Calculated properties

compound, case, functional, remark, result
TiAl thermal ALD (TiF4 → Al(CH3)2Cl → H2) on Al-terminated gamma-TiAl(110), "doses: 10 Pa for 2 s then 100 Pa for 10 s then 100 Pa for 10 s, with 5 s purges", a mean-field microkinetic model on RPBE//rev-vdW-DF2 (worse than guessing on published processes), "this model missed its lab check; saturation is unsure, as dense layers rebuild the surface; no growth of TiAl, with solid C favoured; that may be false, as this functional puts deposition too far uphill; not yet steady", net Al growth per cycle (300 °C) 0.43 atoms/nm²; net Ti growth per cycle (300 °C) 0.00 atoms/nm²
"thermal ALD of CuAl2 on Al-terminated θ-CuAl2(001) from Cu(hfac)(vtms), then Al(CH3CH(CH2)CH3)3", "doses: 10 Pa for 2 s then 100 Pa for 10 s, with 5 s purges, hfac: hexafluoroacetylacetonate, vtms: vinyltrimethylsilane, SiC5H12", a mean-field microkinetic model on RPBE//rev-vdW-DF2 (worse than guessing on published processes), "this model missed its lab check; the model has no sink for the precursor's carbon, so any that stays limits growth; saturation is unsure, as dense layers rebuild the surface; no growth of CuAl2, with solid Al2O3 favoured; that may be false, as this functional puts deposition too far uphill", net Al growth per cycle (100 °C) 0.00 atoms/nm²; net Cu growth per cycle (100 °C) 0.00 atoms/nm²; net Al growth per cycle (200 °C) 0.00 atoms/nm²; net Cu growth per cycle (200 °C) 0.00 atoms/nm²
"thermal ALD NiAl film deposited by pulsing Ni(Me-amd)2 first, Al(CH3)3 second and H2 third onto NiAl(110) terminated by both Al and Ni", "doses: 10 Pa for 2 s then 100 Pa for 10 s then 100 Pa for 10 s, with 5 s purges, Me-amd: N,N'-dimethylacetamidinate", a mean-field microkinetic model on r2SCAN+rVV10//rev-vdW-DF2 (worse than guessing on published processes), "this model missed its lab check; growth from the precursor alone may be false; the precursor already loosens a ligand as it lands; the model has no sink for the precursor's carbon, so any that stays limits growth; self-limited growth, with solid C favoured", net Al growth per cycle (300 °C) 5.2 atoms/nm²; net Ni growth per cycle (300 °C) 5.0 atoms/nm²
thermal atomic layer deposition of Al3Sc on the Al/Sc-terminated Al3Sc(111) surface using scandium acetylacetonate (Sc(acac)3) followed by AlI3 and then H2, "doses: 10 Pa for 2 s then 100 Pa for 10 s then 100 Pa for 10 s, with 5 s purges, acac: acetylacetonate", a mean-field microkinetic model on RPBE//rev-vdW-DF2 (worse than guessing on published processes), "this model missed its lab check; the model has no sink for the precursor's carbon, so any that stays limits growth; etching; that may be false, as this functional puts deposition too far uphill; the amount may depend on the film's assumed reach", net Al growth per cycle (300 °C) -11 atoms/nm²; net Sc growth per cycle (300 °C) -3.8 atoms/nm²; net Al growth per cycle (400 °C) -11 atoms/nm²; net Sc growth per cycle (400 °C) -3.8 atoms/nm²